Task: estimate the PBE0-D3(BJ) on r2SCAN+rVV10 geometries result for the reaction Ta-O + H2 → Ta-H + H-O of one molecule with one Ta-O bond in amorphous Ta2O5 network (site selected as typical, Ta–O distance 2.02 Å, first shell of 6 O for the attacked Ta and 2 Ta for the leaving O, Ta–O–Ta = 167°) (remark: not checked against measurements; a learned potential made the glass; the search is unsure in glasses with a metal).
Answer: relative energy ΔE of the reactant complex (free gas + empty glass = 0) -0.07 eV

Task: estimate the rev-vdW-DF2 on r2SCAN+rVV10 geometries result for the reaction P=O + H2O → P(OH)-OH of one molecule with one P=O bond in PSG with a 1:8 P:Si atomic ratio (modeled as Si32P4O74) (reaction at one representative 1.45 Å bond, the attacked phosphorus lying 1.45, 1.57, 1.57 and 1.58 Å from its four bonded O atoms, the double-bonded oxygen joined to 1 P) (remark: not checked against measurements; the glass is a bond-switching model).
Answer: relative energy ΔE of the reactant complex (free gas + empty glass = 0) -0.36 eV

Task: estimate the r2SCAN on r2SCAN+rVV10 geometries result for the reaction Si-O + HCl → Si-Cl + H-O of one molecule with one Si-O bond in organosilicate glass (SiCOH) with CH2 as a quarter of its bridges (modelled as Si32C16O48H32) (at one 1.63 Å bond picked for a low transition state, with the attacked Si bonded to 2 O and 2 C, and the leaving O to 2 Si at an angle of 134° to the bond) (remark: not checked against measurements; the glass is a bond-switching model).
Answer: relative energy ΔE of the reactant complex (free gas + empty glass = 0) -0.22 eV

Q: What does r2SCAN+rVV10 give for the reaction B-C + H2O → B-OH + H-C of one molecule with one B-C bond in SiBCN (amorphous, 8 at% H, model formula Si28B24N54C8H10) (single typical site: bond length 1.55 Å, B under attack with 2 N and 1 C neighbors, departing C with 2 B and 2 Si neighbors at 99°, 111° and 118° to the bond) (remark: not checked against measurements; the glass is a bond-switching model; this glass's gap and easiest reactions may be those of defects)?
A: The relative energy ΔE of the reactant complex (free gas + empty glass = 0) is -0.67 eV.

Task: estimate the rev-vdW-DF2 on r2SCAN+rVV10 geometries result for the reaction Si-C + HBr → Si-Br + H-C of one molecule with one Si-C bond in hydrogenated amorphous silicon carbon nitride (SiCN:H) with 39 at.% H (model composition Si36N22C28H54) (one typical bond, r = 1.87 Å, θ(Si–C–X) = 105°/113°/117°, nearest neighbors of attacked Si: 1 N and 3 C, of leaving C: 2 H and 2 Si) (remark: not checked against measurements; the glass is a bond-switching model).
Answer: relative energy ΔE of the reactant complex (free gas + empty glass = 0) -0.44 eV

Q: What does r2SCAN on r2SCAN+rVV10 geometries give for the reaction Si-Si + HF → Si-F + H-Si of one molecule with one Si-Si bond in a-Si:H supercell of composition H12Si108 (hydrogen atomic fraction 10%) (at a 2.36 Å bond chosen as representative, where the Si under attack is bound to 4 Si and the departing Si to 4 Si, the latter's back bonds at 88°, 102° and 111° to the bond) (remark: not checked against measurements; a learned potential made the glass; some cells of the glass have a lower form)?
A: The relative energy ΔE of the reactant complex (free gas + empty glass = 0) is 0.75 eV.

Task: estimate the PBE0-D3(BJ) on r2SCAN+rVV10 geometries result for the reaction Ga-O + H2 → Ga-H + H-O of one molecule with one Ga-O bond in amorphous InGaZnO4 network (at one 2.13 Å bond picked for a low transition state, with the attacked Ga bonded to 5 O, and the leaving O to 2 Zn, 1 In and 1 Ga at angles of 93°, 121° and 129° to the bond) (remark: not checked against measurements; a learned potential made the glass; the search is unsure in glasses with a metal).
Answer: relative energy ΔE of the reactant complex (free gas + empty glass = 0) 0.51 eV

Q: What does PBE0-D3(BJ) on r2SCAN+rVV10 geometries give for the reaction P-O + H2 → P-H + H-O of one molecule with one P-O bond in Si28B6P4O75 model of BPSG with three B and two P for every 14 Si (attack on the P of one PO4 unit, at a 1.57 Å bond selected for a low-lying product, leaving O shared by 1 P and 1 Si at an angle of 163°) (remark: not checked against measurements; the glass is a bond-switching model)?
A: The relative energy ΔE of the reactant complex (free gas + empty glass = 0) is -0.11 eV.

Q: What does r2SCAN on r2SCAN+rVV10 geometries give for the reaction Al-O + H2 → Al-H + H-O of one molecule with one Al-O bond in amorphous Al2O3 (at one 1.72 Å bond picked for a low transition state, with the attacked Al bonded to 4 O, and the leaving O to 3 Al at angles of 127° and 148° to the bond) (remark: not checked against measurements; a learned potential made the glass; other bonds change too; the search is unsure in glasses with a metal; includes a lasting rearrangement of the glass)?
A: The relative energy ΔE of the reactant complex (free gas + empty glass = 0) is 0.41 eV.

Q: What does PBE0-D3(BJ) on r2SCAN+rVV10 geometries give for the reaction Si-O + NH3 → Si-NH2 + H-O of one molecule with one Si-O bond in amorphous Al2SiO5 (at one 1.57 Å bond picked as typical, with the attacked Si bonded to 4 O, and the leaving O to 1 Si and 1 Al at an angle of 162° to the bond) (remark: not checked against measurements; a learned potential made the glass; other bonds change too; the search is unsure in glasses with a metal)?
A: The relative energy ΔE of the reactant complex (free gas + empty glass = 0) is -1.79 eV.

Task: estimate the r2SCAN+rVV10 result for the reaction Hf-O + CH3OH → Hf-OCH3 + H-O of one molecule with one Hf-O bond in amorphous HfO2 network (site: one bond selected for low TS energy, length: 2.4 Å, attacked Hf neighbours: 6 O, leaving O neighbours: 4 Hf, angles to the bond at O: 88°, 122°, 132°) (remark: not checked against measurements; a learned potential made the glass; other bonds change too; the search is unsure in glasses with a metal).
Answer: relative energy ΔE of the reactant complex (free gas + empty glass = 0) -0.21 eV

Q: What does rev-vdW-DF2 on r2SCAN+rVV10 geometries give for the reaction Si-C + H2O → Si-OH + H-C of one molecule with one Si-C bond in hydrogenated amorphous silicon carbon nitride (SiCN:H) with 21 at.% H (model composition Si46N32C26H28) (at one 1.92 Å bond picked for a low transition state, with the attacked Si bonded to 1 H, 1 N and 2 C, and the leaving C to 1 H and 3 Si at angles of 97°, 112° and 133° to the bond) (remark: not checked against measurements; the glass is a bond-switching model; this glass's gap and easiest reactions may be those of defects)?
A: The relative energy ΔE of the reactant complex (free gas + empty glass = 0) is -0.49 eV.

Q: What does r2SCAN on r2SCAN+rVV10 geometries give for the reaction Nb-O + H2O → Nb-OH + H-O of one molecule with one Nb-O bond in amorphous Nb2O5 network (site selected as typical, Nb–O distance 1.91 Å, first shell of 5 O for the attacked Nb and 2 Nb for the leaving O, Nb–O–Nb = 151°) (remark: not checked against measurements; a learned potential made the glass; other bonds change too; the search is unsure in glasses with a metal)?
A: The relative energy ΔE of the reactant complex (free gas + empty glass = 0) is -0.82 eV.

Task: estimate the r2SCAN on r2SCAN+rVV10 geometries result for the reaction Si-O + HF → Si-F + H-O of one molecule with one Si-O bond in organosilicate glass (SiCOH) with two methyl groups to three Si (modelled as Si27C18O45H54) (at one 1.64 Å bond picked for a low transition state, with the attacked Si bonded to 3 O and 1 C, and the leaving O to 2 Si at an angle of 127° to the bond) (remark: not checked against measurements; the glass is a bond-switching model).
Answer: relative energy ΔE of the reactant complex (free gas + empty glass = 0) -0.32 eV

Task: estimate the rev-vdW-DF2 on r2SCAN+rVV10 geometries result for the reaction Si-N + CH3OH → Si-OCH3 + H-N of one molecule with one Si-N bond in amorphous SiN:H containing 20 at.% hydrogen (modeled as Si44N62H26) (single representative site, d(Si–N) = 1.74 Å, attacked Si coordination: 1 H + 3 N, leaving N coordination: 3 Si, ∠Si–N–Si = 111° and 126° to the breaking bond) (remark: not checked against measurements; the glass is a bond-switching model).
Answer: relative energy ΔE of the reactant complex (free gas + empty glass = 0) 1.55 eV

Q: What does rev-vdW-DF2 on r2SCAN+rVV10 geometries give for the reaction Si-H + HCl → Si-Cl + H2 of one molecule with one Si-H bond in amorphous SiC:H dielectric whose H atomic fraction is 42% (represented by Si40C44H60) (for a single site chosen for its low-energy transition state, bond length 1.49 Å, the Si under attack bound to 1 H and 3 C and the departing H to 1 Si) (remark: not checked against measurements; the glass is a bond-switching model)?
A: The relative energy ΔE of the reactant complex (free gas + empty glass = 0) is -0.12 eV.